Task: estimate the r²SCAN result for Nb5Ir7 [Pmm2, no. 25] (biaxial ε∥ = +3.6%, (001) plane).
Answer: lattice constant a 2.928 Å, lattice constant b 14.21 Å, lattice constant c 4.649 Å, density 15.55 g/cm³, mean distance to the nearest neighbour 2.682 Å and shortest distance from Ir to its first shell of neighbours 2.595 Å